Simulation summary

We ran HISS on V5Ni [Cmmm, No. 65] (under 3 GPa pressure) and found that its density of states within about 0.2 eV of the Fermi energy is 0.742 states/eV per atom.
When β-CuAlO2 is calculated with r2SCAN, the E_form is -2.1 eV atom⁻¹.